| Formula | Space group | Case | measured | Method | Result |
|---|---|---|---|---|---|
| Ta4GaC2 | Cmcm | (130) facet | - | the study of adsorption in HSE06 (starting from r²SCAN's structures) | adsorption energy of H by HSE06 -1.23 eV; adsorption energy of Cl by HSE06 -2.30 eV; adsorption energy of H less that of Cl by HSE06 1.07 eV |
| CdAl10O16 | R3m | (0001) facet | - | r2SCAN | surface energy 1.2 J/m2 |
| barium triselenide | P-42_1m | - | density = 5.52 g/cm³ (BaS3 type, X-ray powder diffraction) | r2SCAN | density 5.36 g/cm³; energy above competing phases -20 meV/atom; cohesive energy 3.65 eV/atom |
| La4Rh3 | I-43d | (332) facet | - | r²SCAN+rVV10 | surface energy 1.2 J/m2 |